Computed values

[DFT-r2SCAN] La2Rh3IrSb4 [P-4m2]: mean Ir spin moment together with the spin it induces in its surroundings = 0.32 μB
[r2SCAN+U] BaNiFeF7 [Cc]: mean Ni spin moment together with the spin it induces in its surroundings = 2 μB, mean Fe spin moment together with the spin it induces in its surroundings = 5 μB